Calculated properties

gaseous AlCl2(NEt2), name: dichloro(diethylamido)aluminium / G0W0@ωB97X-D3(BJ)//ωB97X-D3(BJ) (remark: not checked against measurements) / binding energy of occupied level 8 counted down from the HOMO, degenerate levels counted once 13.2 eV / binding energy of occupied level 9 counted down from the HOMO, degenerate levels counted once 13.5 eV / binding energy of occupied level 10 counted down from the HOMO, degenerate levels counted once 13.7 eV / binding energy of occupied level 11 counted down from the HOMO, degenerate levels counted once 14.3 eV / binding energy of occupied level 12 counted down from the HOMO, degenerate levels counted once 14.4 eV / binding energy of occupied level 13 counted down from the HOMO, degenerate levels counted once 15.0 eV
gaseous InBr3(SMe2), name: tribromo(dimethyl sulfide)indium / G0W0@ωB97X-D3(BJ)//ωB97X-D3(BJ) (remark: not checked against measurements) / binding energy of occupied level 8 counted down from the HOMO, degenerate levels counted once 14.4 eV / binding energy of occupied level 9 counted down from the HOMO, degenerate levels counted once 15.6 eV / binding energy of occupied level 10 counted down from the HOMO, degenerate levels counted once 16.0 eV / binding energy of occupied level 11 counted down from the HOMO, degenerate levels counted once 16.7 eV / binding energy of occupied level 12 counted down from the HOMO, degenerate levels counted once 21.0 eV / binding energy of occupied level 13 counted down from the HOMO, degenerate levels counted once 23.1 eV